## Cu$_7$O$_{19}$V$_6$ in P$\bar{1}$, #2
r²SCAN+U+rVV10 results
volume: 11 Å3/atom

## AgNi$_2$Y$_2$ in Cmmm, #65
r2SCAN results
density ρ: 6.86 g/cm³
formation energy with respect to competing phases: -9 meV per atom
cohesive energy of the solid: 4.44 eV/atom
total DOS at the Fermi energy: 0.77 per eV per atom